DFT results

Within DFT-PBEsol, NaCsH4N2 (space group Pm, #6) is found to have a density of 2.469 g/cm3, a mean nearest-neighbor separation of 1.433 Å, a lattice parameter a of 5.413 Å, a unit-cell parameter b of 3.779 Å, a c of 6.588 Å and an interaxial angle β in the conventional cell of 110.3 degrees.
Within DFT-HSE06, W3Ir intermetallic (space group Pm-3n, #223) (using the Cr3Ir cell parameters) (remark: without LO-TO splitting) is found to have a highest phonon wavenumber at q = 0 (without LO–TO splitting) of 412 cm^-1.